Calculated properties

NbNaKCl2Br4 (Cm), (1+1) SL | SevenNet-0 (machine-learned potential) | Γ-point frequency of the computational cell's topmost phonon branch: 296.5 1/cm
AgInSeS (R3m), 1 + 1 superlattice | r²SCAN | Γ-point frequency of the computational cell's topmost phonon branch: 238.4 1/cm
Ni4RhTi (F-43m) | PBEsol | Γ-point frequency of the computational cell's topmost phonon branch: 438.8 1/cm | Poisson's ratio from the Hill-averaged bulk and shear moduli: 0.295 | polycrystalline longitudinal sound velocity: 6.435 km s⁻¹ | shear sound speed (polycrystalline): 3.470 km s⁻¹ | Debye temperature from elastic constants: 508.8 K
bromargyrite (silver monobromide) | PBEsol | Γ-point frequency of the computational cell's topmost phonon branch: 87.32 1/cm
AuNiHfSi2 (I-4m2) | PBEsol | Γ-point frequency of the computational cell's topmost phonon branch: 552.3 1/cm
Pt4CaSrSb4 (P4mm), (1+1) SL | PET-MAD-S 1.6 (machine-learned potential) | Γ-point frequency of the computational cell's topmost phonon branch: 192.6 1/cm
RbHTe (P2_1/m) | SevenNet-0 (machine-learned potential) | Γ-point frequency of the computational cell's topmost phonon branch: 1772 1/cm
FeLa2Ba (R3m) | MACE-MPA-0 (machine-learned potential) | Γ-point frequency of the computational cell's topmost phonon branch: 103.7 1/cm
GaAlNb2Zr2 (P4mm), (1+1) SL | PET-MAD-S 1.6 (machine-learned potential) | Γ-point frequency of the computational cell's topmost phonon branch: 310.6 1/cm
ZnMg3Se4 (P-43m) | vdW-DF2 | Γ-point frequency of the computational cell's topmost phonon branch: 290.8 1/cm | median ħω of optical transitions: 5.390 eV | Poisson's ratio from the Hill-averaged bulk and shear moduli: 0.309 | polycrystalline longitudinal sound velocity: 4.465 km s⁻¹ | shear sound speed (polycrystalline): 2.347 km s⁻¹ | Debye temperature from elastic constants: 259.7 K
BaSrC4 (Cm), 1 + 1 superlattice | PBEsol | Γ-point frequency of the computational cell's topmost phonon branch: 1865 1/cm
Sn2PbS2Te (Cmc2_1) | PET-MAD-S 1.6 (machine-learned potential) | Γ-point frequency of the computational cell's topmost phonon branch: 237.8 1/cm